Relaxed structures from a DFT study of the step O-H* + Hf(NMe2)4 → O-Hf(NMe2)3* + HNMe2 on hydroxylated MgO(111), with 13.1 bridging OH per nm²

They can include metastable forms, forms that only their symmetry keeps from distorting, and reference structures, such as a clean host or a free molecule. Many lattices were held, and may come from another functional. Learned potentials proposed many of the starting structures, and made any amorphous part.

A slab (6 C, 41 H, 1 Hf, 36 Mg, 3 N and 48 O atoms), relaxed in r2SCAN+rVV10 with the first 36 atoms held:
135
Lattice="10.2758 0 0 -5.1379 8.8991 0 0 0 23" pbc="T T F"
H 0.854 1.482 4.75
H 5.992 1.482 4.75
H 3.423 2.966 4.75
H 8.561 2.966 4.75
H 0.854 4.449 4.75
H 5.992 4.449 4.75
H -1.714 5.932 4.75
H 3.423 5.932 4.75
H 0.854 7.415 4.75
H 5.992 7.415 4.75
H -1.714 8.898 4.75
H 3.424 8.898 4.75
O 0.855 1.48 5.704
O 5.993 1.48 5.704
O 3.424 2.963 5.704
O 8.562 2.963 5.704
O 0.855 4.446 5.704
O 5.993 4.446 5.704
O -1.714 5.929 5.704
O 3.424 5.929 5.704
O 0.855 7.412 5.704
O 5.993 7.412 5.704
O -1.714 8.896 5.704
O 3.424 8.896 5.704
Mg 2.567 1.48 6.766
Mg 7.705 1.48 6.766
Mg -0.002 2.963 6.766
Mg 5.136 2.963 6.766
Mg 2.567 4.446 6.766
Mg 7.705 4.446 6.766
Mg -0.002 5.93 6.766
Mg 5.136 5.93 6.766
Mg -2.57 7.413 6.766
Mg 2.567 7.413 6.766
Mg -0.002 8.896 6.766
Mg 5.136 8.896 6.766
O 4.28 1.482 7.984
O 9.417 1.478 7.98
O 1.71 2.964 7.98
O 6.849 2.964 7.983
O -0.862 4.447 7.985
O 4.283 4.448 7.984
O -3.424 5.93 7.986
O 1.71 5.929 7.977
O -0.86 7.415 7.985
O 4.282 7.41 7.982
O -3.426 8.897 7.981
O 1.708 8.895 7.98
Mg 3.427 -0.001 9.196
Mg 0.852 1.487 9.189
Mg 5.988 1.471 9.191
Mg -1.709 2.962 9.19
Mg 3.417 2.962 9.19
Mg 5.993 4.447 9.182
Mg 0.855 4.454 9.206
Mg -1.704 5.933 9.197
Mg 3.414 5.929 9.187
Mg -4.279 7.413 9.182
Mg 0.856 7.406 9.206
Mg 3.417 8.896 9.186
O 5.132 0.003 10.412
O 2.565 1.484 10.398
O 7.7 1.477 10.388
O -0.009 2.959 10.398
O 5.141 2.972 10.404
O 2.568 4.45 10.387
O 7.693 4.441 10.417
O 0 5.933 10.402
O 5.159 5.928 10.417
O -2.581 7.422 10.411
O 2.568 7.409 10.385
O 5.144 8.884 10.392
Mg 1.69 0.012 11.581
Mg 6.856 0.003 11.64
Mg 4.256 1.479 11.647
Mg 9.4 1.484 11.624
Mg 6.835 2.944 11.565
Mg 1.708 2.96 11.634
Mg 4.243 4.431 11.581
Mg -0.846 4.455 11.635
Mg -3.412 5.924 11.592
Mg -0.836 7.417 11.634
Mg 4.251 7.431 11.57
Mg 1.777 5.932 11.684
O -1.731 5.951 12.646
O 8.565 0.009 12.655
O 0.836 1.463 12.662
O 5.978 1.515 12.678
O 3.415 2.961 12.675
O 8.499 2.993 12.678
O 0.854 4.448 12.659
O 3.545 5.937 12.735
O 0.868 7.419 12.686
O -1.778 8.862 12.7
O 5.966 7.315 12.849
O 5.912 4.553 12.865
H 6.41 4.065 13.53
H -3.608 7.571 13.461
H 3.465 0.166 13.629
H 0.847 1.426 13.617
H 6.029 1.463 13.632
H 8.604 2.746 13.597
H 3.512 3.279 13.584
H 0.901 4.364 13.609
H -1.679 5.99 13.599
H 0.959 7.456 13.637
H 3.597 8.58 13.558
Hf 4.744 5.946 14.329
H -2.298 4.513 14.515
H 1.805 5.171 15.005
H 1.85 3.404 15.239
N 4.054 7.751 15.213
H 9.743 0.901 15.287
N 3.726 4.406 15.345
H -4.317 8.641 15.307
H 7.429 0.012 15.455
C -2.524 4.927 15.501
N 6.504 5.644 15.518
H 2.053 7.151 15.451
C 2.298 4.368 15.559
C 4.934 8.808 15.657
H 4 2.347 15.776
H -1.661 5.558 15.799
C 2.734 7.945 15.77
H 5.442 3.374 15.978
C 4.357 3.344 16.102
H 7.754 4.082 16.219
H 2.035 4.493 16.623
H 4.978 8.886 16.757
C 6.243 6.032 16.9
H 2.736 7.945 16.874
H 5.262 6.505 17.005
H 4.14 3.412 17.182
H -3.276 6.741 17.28
H 6.26 5.157 17.573

A slab (6 C, 41 H, 1 Hf, 36 Mg, 3 N and 48 O atoms), relaxed in rev-vdW-DF2 with the first 36 atoms held:
135
Lattice="10.2758 0 0 -5.1379 8.8991 0 0 0 23" pbc="T T F"
H 0.854 1.482 4.75
H 5.992 1.482 4.75
H 3.423 2.966 4.75
H 8.561 2.966 4.75
H 0.854 4.449 4.75
H 5.992 4.449 4.75
H -1.714 5.932 4.75
H 3.423 5.932 4.75
H 0.854 7.415 4.75
H 5.992 7.415 4.75
H -1.714 8.898 4.75
H 3.424 8.898 4.75
O 0.855 1.48 5.704
O 5.993 1.48 5.704
O 3.424 2.963 5.704
O 8.562 2.963 5.704
O 0.855 4.446 5.704
O 5.993 4.446 5.704
O -1.714 5.929 5.704
O 3.424 5.929 5.704
O 0.855 7.412 5.704
O 5.993 7.412 5.704
O -1.714 8.896 5.704
O 3.424 8.896 5.704
Mg 2.567 1.48 6.766
Mg 7.705 1.48 6.766
Mg -0.002 2.963 6.766
Mg 5.136 2.963 6.766
Mg 2.567 4.446 6.766
Mg 7.705 4.446 6.766
Mg -0.002 5.93 6.766
Mg 5.136 5.93 6.766
Mg -2.57 7.413 6.766
Mg 2.567 7.413 6.766
Mg -0.002 8.896 6.766
Mg 5.136 8.896 6.766
O 4.28 1.482 7.998
O 9.418 1.478 7.994
O 1.71 2.964 7.994
O 6.849 2.964 7.997
O -0.862 4.447 7.999
O 4.283 4.448 7.998
O -3.424 5.93 8
O 1.71 5.929 7.991
O -0.86 7.415 8
O 4.283 7.409 7.997
O -3.426 8.897 7.995
O 1.708 8.895 7.994
Mg 3.427 0 9.224
Mg 0.853 1.487 9.216
Mg 5.988 1.471 9.218
Mg -1.709 2.962 9.217
Mg 3.418 2.962 9.218
Mg 5.994 4.447 9.21
Mg 0.855 4.454 9.233
Mg -1.704 5.933 9.225
Mg 3.414 5.929 9.214
Mg -4.278 7.414 9.21
Mg 0.856 7.407 9.233
Mg 3.418 8.896 9.213
O 2.566 1.484 10.439
O 7.701 1.477 10.429
O -0.009 2.959 10.439
O 5.141 2.972 10.444
O 2.569 4.45 10.426
O 0.002 5.933 10.442
O 2.568 7.409 10.425
O 5.144 8.884 10.432
O 5.132 0.004 10.454
O 7.694 4.441 10.459
O 5.16 5.927 10.46
O -2.58 7.422 10.454
Mg 1.688 0.012 11.635
Mg 6.835 2.944 11.617
Mg 4.246 4.43 11.635
Mg -3.414 5.924 11.65
Mg 4.254 7.431 11.625
Mg 6.858 0.003 11.695
Mg 4.256 1.479 11.703
Mg 9.4 1.484 11.679
Mg 1.71 2.961 11.689
Mg -0.844 4.455 11.688
Mg 1.777 5.932 11.735
Mg -0.836 7.417 11.688
O 8.568 0.006 12.722
O 0.836 1.464 12.728
O 5.979 1.515 12.745
O 3.416 2.963 12.742
O 8.498 2.994 12.746
O 0.857 4.45 12.726
O -1.728 5.95 12.711
O 3.545 5.936 12.804
O 0.869 7.418 12.751
O -1.78 8.86 12.77
O 5.914 4.553 12.942
O 5.968 7.315 12.927
H -3.589 7.579 13.533
H 6.432 4.054 13.598
H 3.599 8.574 13.637
H 3.469 0.176 13.706
H 0.845 1.429 13.694
H 6.032 1.461 13.709
H 8.607 2.742 13.673
H 3.513 3.293 13.66
H 0.909 4.372 13.686
H -1.667 5.984 13.673
H 0.955 7.454 13.712
Hf 4.736 5.943 14.413
H -2.291 4.524 14.617
H 1.776 5.172 15.127
N 4.036 7.761 15.298
H 9.735 0.919 15.409
H 1.813 3.391 15.372
N 3.71 4.383 15.422
H -4.319 8.643 15.404
H 2.016 7.173 15.515
H 7.418 0.044 15.586
C -2.518 4.95 15.606
N 6.492 5.643 15.627
C 2.283 4.359 15.673
C 4.925 8.809 15.762
H 3.975 2.314 15.867
H -1.658 5.608 15.892
C 2.714 7.952 15.865
H 5.442 3.337 16.024
C 4.352 3.319 16.176
H 7.785 4.107 16.339
H 2.047 4.495 16.752
H 4.972 8.868 16.872
C 6.226 6.034 17.01
H 2.716 7.911 16.977
H 5.227 6.489 17.116
H 4.16 3.4 17.268
H -3.303 6.768 17.387
H 6.264 5.158 17.695

A slab (6 C, 41 H, 1 Hf, 36 Mg, 3 N and 48 O atoms), relaxed in PBEsol with the first 36 atoms held:
135
Lattice="10.2758 0 0 -5.1379 8.8991 0 0 0 23" pbc="T T F"
H 0.854 1.482 4.75
H 5.992 1.482 4.75
H 3.423 2.966 4.75
H 8.561 2.966 4.75
H 0.854 4.449 4.75
H 5.992 4.449 4.75
H -1.714 5.932 4.75
H 3.423 5.932 4.75
H 0.854 7.415 4.75
H 5.992 7.415 4.75
H -1.714 8.898 4.75
H 3.424 8.898 4.75
O 0.855 1.48 5.704
O 5.993 1.48 5.704
O 3.424 2.963 5.704
O 8.562 2.963 5.704
O 0.855 4.446 5.704
O 5.993 4.446 5.704
O -1.714 5.929 5.704
O 3.424 5.929 5.704
O 0.855 7.412 5.704
O 5.993 7.412 5.704
O -1.714 8.896 5.704
O 3.424 8.896 5.704
Mg 2.567 1.48 6.766
Mg 7.705 1.48 6.766
Mg -0.002 2.963 6.766
Mg 5.136 2.963 6.766
Mg 2.567 4.446 6.766
Mg 7.705 4.446 6.766
Mg -0.002 5.93 6.766
Mg 5.136 5.93 6.766
Mg -2.57 7.413 6.766
Mg 2.567 7.413 6.766
Mg -0.002 8.896 6.766
Mg 5.136 8.896 6.766
O 4.28 1.482 7.992
O 9.417 1.478 7.988
O 1.709 2.964 7.988
O 6.849 2.963 7.991
O -0.861 4.447 7.994
O 4.283 4.448 7.99
O -3.423 5.93 7.993
O 1.709 5.929 7.985
O -0.86 7.415 7.994
O 4.283 7.41 7.989
O -3.425 8.897 7.99
O 1.708 8.895 7.988
Mg 0.852 1.489 9.205
Mg 5.987 1.469 9.207
Mg -1.709 2.962 9.207
Mg 3.417 2.962 9.206
Mg 5.994 4.446 9.196
Mg 0.854 4.453 9.223
Mg -1.703 5.933 9.216
Mg 3.415 5.928 9.202
Mg -4.278 7.414 9.196
Mg 0.855 7.407 9.223
Mg -1.71 8.898 9.215
Mg 3.417 8.896 9.2
O 5.131 0.002 10.439
O 2.566 1.487 10.425
O 7.701 1.474 10.412
O -0.01 2.959 10.425
O 5.14 2.972 10.428
O 2.57 4.449 10.409
O 7.693 4.438 10.441
O 0.001 5.933 10.431
O 5.159 5.927 10.439
O -2.58 7.422 10.439
O 2.57 7.408 10.408
O 5.143 8.884 10.414
Mg 1.685 0.017 11.609
Mg 6.833 2.94 11.593
Mg 4.248 4.428 11.611
Mg -3.417 5.924 11.619
Mg 4.255 7.433 11.6
Mg 6.862 0 11.675
Mg 4.254 1.479 11.682
Mg 9.396 1.482 11.657
Mg 1.712 2.962 11.673
Mg -0.845 4.454 11.672
Mg 1.777 5.931 11.708
Mg -0.836 7.416 11.677
O 8.571 0.006 12.705
O 0.832 1.467 12.699
O 5.976 1.511 12.71
O 3.42 2.964 12.727
O 8.487 2.998 12.724
O 0.857 4.451 12.698
O -1.737 5.949 12.688
O 0.873 7.416 12.724
O -1.79 8.857 12.743
O 3.553 5.934 12.775
O 5.917 4.563 12.915
O 5.97 7.317 12.903
H -3.543 7.555 13.467
H 8.603 2.714 13.641
H 3.533 3.318 13.637
H 6.487 4.105 13.561
H 3.618 8.549 13.616
H 3.459 0.205 13.671
H 0.819 1.393 13.662
H 6.039 1.471 13.673
H 0.96 4.365 13.655
H -1.701 5.94 13.654
H 0.994 7.455 13.681
Hf 4.753 5.948 14.365
H -2.278 4.491 14.577
H 1.79 5.203 15
N 4.049 7.769 15.233
H 1.821 3.423 15.286
H -4.313 8.653 15.328
H 9.735 0.924 15.376
N 3.706 4.424 15.388
H 2.049 7.144 15.492
H 7.423 0.021 15.555
C 2.278 4.4 15.583
C -2.527 4.921 15.565
N 6.498 5.624 15.564
C 4.934 8.807 15.702
C 2.743 7.936 15.824
H 3.979 2.384 15.936
H -1.665 5.567 15.872
H 5.417 3.447 16.128
C 4.318 3.41 16.218
H 7.754 4.075 16.298
H 1.998 4.556 16.65
H 4.997 8.846 16.814
C 6.224 6.039 16.929
H 2.766 7.896 16.938
H 5.233 6.523 17.013
H 4.06 3.534 17.294
H -3.292 6.759 17.312
H 6.228 5.171 17.629
